Simulation summary

Compound & System & Theory & Length of the Ti–C bond that is cleaved in the reaction [Å] & Mayer bond order of the reaction's scissile Ti–C bond & Length of the Al–H bond that is cleaved in the reaction [Å] & Mayer bond order of the reaction's scissile Al–H bond & Ti–H distance (bond formed in the reaction) [Å] & Mayer bond order (MBO) of the Ti–H bond created during the reaction \\
\hline
transition state of the gas-phase ligand exchange Ti(N(CH3)2)3Cp + AlH3 → TiH(N(CH3)2)3 + AlH2Cp & singlet path, step 1 of 2 & ωB97X-D3(BJ) & 2.43 & 1.09 & 1.59 & 0.74 & 2.31 & 0.22 \\